[rVV10] SnCdS2 [Pmmm, #47]: density of states within about 0.2 eV of the Fermi level = 0.177 states/eV per atom, mean Fermi velocity = 7.094 10⁵ m/s